Computed values

We ran HSE06 on intermetallic CaCuSn(1 0 0) in P4/nmm (4.4 Å thin film) and found that its WF is 3.47 eV. We ran PBEsol on the lead tin selenide Pb5Sn2Se7 in P-1 and found that its lattice parameter along the a axis is 6.053 Å, its b is 7.407 Å and its lattice parameter c is 9.575 Å.